Calculated properties

Q: What does r2SCAN+rVV10 give for a single Re adatom on W(100) (remark: the slab's magnetism may be an artefact)?
A: The nearest-neighbour distance to W at the preferred adsorption site is 2.51 Å, the height h at the preferred adsorption site, above the top atom of the clean surface is 1.36 Å, the atoms-in-molecules (AIM) charge at the lowest-energy site is -0.80 e and the magnitude of the Hirshfeld atomic spin population N↑ − N↓ of the adatom at the minimum-energy site is 0.01 μB.